Calculations on monoclinic F5FeKNa in C2/m, monoclinic with PBE+U yield a net spin moment of 0.0 Bohr magnetons per atom.